Calculated properties

1. CF$_3$C(O)O adsorbate on Ru(0001): rev-vdW-DF2 Bader charge on the adsorbate (net) -0.64 e, change in work function due to adsorption of one adsorbate per 1.02 nm² 0.31 eV, highest harmonic wavenumber of the adsorbate 1534 cm⁻¹
2. CHCHC adsorbate on Mo(321): rev-vdW-DF2 Bader charge on the adsorbate (net) -1.47 e, change in work function due to adsorption of one adsorbate per 1.11 nm² -0.09 eV, highest harmonic wavenumber of the adsorbate 2981 cm⁻¹
3. atomic Ir adsorbed on Ir(211) precovered with 7.3 CO per nm², cell cross-section 1.09 nm^2: rev-vdW-DF2 (remark: the layer has a lower arrangement that the search missed) Bader charge on the adsorbate (net) -0.01 e, ΔΦ$_{ads}$ -0.10 eV, highest harmonic wavenumber of the adsorbate 152 cm⁻¹
4. O(ads) on Rh(111) with an existing CH$_2$CHCH$_2$ coverage of 2.0 nm⁻², cell cross-section 1.01 nm^2: rev-vdW-DF2 Bader charge on the adsorbate (net) -0.76 e, ΔΦ$_{ads}$ 0.10 eV, highest harmonic wavenumber of the adsorbate 485 cm⁻¹
5. atomic Cl adsorbed on α-cristobalite SiO2(101) with 2.4 OSiMe3 and 2.4 OH per nm², coverage of 0.61 nm⁻²: r2SCAN+rVV10 (remark: one of several forms of this termination; at best metastable, as a reacted form is lower in r2SCAN+rVV10) Bader charge on the adsorbate (net, positive for electron loss) -0.35 e, adsorption-induced change in vacuum level, ΔE$_{vac}$ -0.14 eV, absolute Hirshfeld spin moment of the adsorbate 0.47 Bohr magnetons